We ran DFT-HSE06 on a regular C-C bond near the interface of SiO2 on the polar faces of 4H-SiC (model 4) (1.1 Å into the 4H-SiC from interface 1, the Si face, (0001), of 4H-SiC against SiO2, total charge 0, reaction: C-C + H2O → C-OH + H-C) (remark: one path at one site in one model; not checked against measurements) and found that its ETS − E(site⁰) − E(H2O, gas) is 3.63 eV and its final-state energy, EFS, with the bare neutral site and H2O in the gas phase as the energy zero is 1.44 eV.